Computed values

Compound	Symmetry	Case	Method	Result
YLuHgO2	I4mm, No. 107	-	GGA-PBEsol	elastic constant C33 109.6 GPa; elastic constant C44 25.21 GPa; Poisson's ratio (Hill average) 0.302; longitudinal speed of sound in a polycrystal 3.798 km/s; transverse speed of sound in a polycrystal 2.021 km/s; elastic Debye temperature 258.9 K
TaPt5	Cmmm, No. 65	pressurized to 4 GPa	r²SCAN	lowest optical phonon at the zone centre (negative if imaginary) 95.76 cm⁻¹